DFT results

| formula | symmetry | functional | result |
|---|---|---|---|
| AlGaNb | Cmcm | r²SCAN | magnitude of the Ga quadrupole coupling constant 33.1 MHz; highest pure quadrupole resonance frequency of gallium 17.4 MHz; principal EFG component Vzz at the Al site 0.29 ×10²¹ V/m²; asymmetry parameter of the electric field gradient at Al 0.62; magnitude of the Al quadrupole coupling constant 1.01 MHz; highest pure quadrupole resonance frequency of aluminum 0.285 MHz |
| Ca2In6Mg | P-3m1 | r²SCAN | magnitude of the Mg quadrupole coupling constant 2.87 MHz; highest pure quadrupole resonance frequency of magnesium 0.860 MHz; principal EFG component Vzz at the In site -5.70 ×10²¹ V/m²; asymmetry parameter of the electric field gradient at In 0.81; magnitude of the In quadrupole coupling constant 106 MHz; highest pure quadrupole resonance frequency of indium 16.8 MHz |
| Pd8TaTi2 | C2/m | r²SCAN | magnitude of the Ta quadrupole coupling constant 558 MHz; highest pure quadrupole resonance frequency of tantalum 111 MHz |
| CaCoF5 | C2/m | r²SCAN+U | magnitude of the Co quadrupole coupling constant 184 MHz; highest pure quadrupole resonance frequency of cobalt 39.4 MHz |